First-principles data

Q: What does r2SCAN give for a (100) slab of tetragonal RuIr4 (space group I4/m) (9.0 Å slab)?
A: The density of states N(E) averaged over approximately E_F ± 0.2 eV is 1.180 states/eV per atom.

Q: What does PET-OMat-S (machine-learned potential) give for a neutral In vacancy in monoclinic InAl3P3As (space group Cm) (48-atom simulation cell, with respect to the elemental phases)?
A: The E_f is 4.2 eV.